An isolated sheet of SnB$_{2}$O$_{3}$F$_{2}$ (P31m, #157) (2 layers thick) was studied in rVV10, where its mean distance to the nearest neighbour equals 1.518 Å, its height between the outermost atoms equals 8.474 Å and its mean spacing of the layers equals 5.334 Å.
Tellurium at the silicon position (TeSi) in barium disilicide (BaSi$_{2}$) (P4$_{3}$32, #212) (site fraction 1/16) was studied in AM05, where its substitution energy equals 0.0 eV.
A neutral Li vacancy (site 1 of 2) in Li2YScSe4 (P2/m) (32-atom cell, from the pure elements) was studied in SCAN+rVV10 (remark: doubtful: it includes the strain energy of another functional's geometry), where its formation energy equals 3.2 eV.
Within HSE06, the (010) surface of Si2CGe (Cm) (8.3 Å film) (remark: doubtful: this k-mesh is coarse for a metal) is found to have an electron affinity of 4.1 eV.